Q: What does r2SCAN+rVV10 give for B2 PdAl [Pm-3m]?
A: The density of states N(E) averaged over approximately E$_{F}$ ± 0.2 eV is 0.298 states/eV per atom and the average v$_{F}$ is 11.02 10⁵ m/s.

Q: What does hybrid DFT (HSE06) give for PuGa [I4/mmm, #139]?
A: The density of states N(E) averaged over approximately E$_{F}$ ± 0.2 eV is 0.520 states/eV per atom, the spin polarization P close to the Fermi level is 54.88 % and the largest local magnetic moment (spin contribution) is 5.017 Bohr magnetons.